First-principles data

When Cu diffusion via vacancies in NbB2 (#191) (substituting for Nb, as a complex with a vacant Nb site) is calculated with r2SCAN (remark: not checked against measurements; the ideal crystal is unstable in this method; activation energies built on it missed their lab check), the migration barrier within the (001) plane is 5.13 eV, the upper bound on the migration barrier for three-dimensional diffusion is 8.10 eV and the E_saddle,max (solute hops) − E_min (solute–vacancy pair) is 5.13 eV.

We ran PBEsol on migration of the N interstitial in alpha-Ti (#194) (path: the lowest for long-range travel) and found that its barrier height for migration is 2.37 eV.

We ran HSE06 on migration of the Br interstitial in zinc-blende SiGe (an ordered alloy, path: the lowest for long-range travel, charge -1) (remark: not checked against measurements) and found that its barrier height for migration is 1.44 eV.

We ran PBEsol on a vacant Zr site in AlZr (#63) (remark: the same calculation in r2SCAN missed its lab check on diffusion in compounds; its lowest form is Al vacancy plus Al on Zr's site) and found that its migration barrier along the a axis is 1.66 eV, its activation energy for diffusion along a (formation + migration), stoichiometric crystal at 300 °C is 4.42 eV, its activation energy for a-axis migration, measured from the lowest-lying metastable configuration on the path is 1.45 eV, its activation energy for migration along [010] is 2.06 eV, its total diffusion barrier along the b axis including defect formation, at stoichiometry and 300 °C is 4.81 eV and its migration energy along b, referenced to the lowest-energy metastable state on the migration path is 1.85 eV.

When the Al adatom on Al-terminated fluorite PtAl2(111) (ideal cut, lowest-energy termination) is calculated with RPBE (remark: the same calculation in r2SCAN missed its lab check on pure metals' adatoms), the barrier height for migration is 0.77 eV and the Arrhenius activation energy for diffusion (formation + migration), stoichiometric material at 300 °C is 1.14 eV.

When Ta diffusion via vacancies in Ti2N (#136) (substituting for Ti, as a complex with a vacant Ti site) is calculated with optB86b-vdW on r2SCAN geometries (remark: not checked against measurements; activation energies built on it missed their lab check), the migration barrier in all three dimensions is 3.01 eV and the E_saddle,max (solute hops) − E_min (solute–vacancy pair) is 3.01 eV.

When migration of the vanadium interstitial in o-HfO2 (#29) (path: the lowest for long-range travel along one line, charge +2) is calculated with r2SCAN (remark: depends on the cell's size; not checked against measurements), the barrier height for migration is 2.96 eV and the volume of migration, defined as +∂Em/∂p is -3.9 Å^3.

We ran RPBE on the W self-adatom on the (321) face of BCC W (ideal bulk termination) (remark: the same calculation in r2SCAN missed its lab check; a lower path may exist) and found that its hopping barrier across [-111] is 2.14 eV and its Ea (E_f + Em) for diffusion across [-111] is 2.87 eV.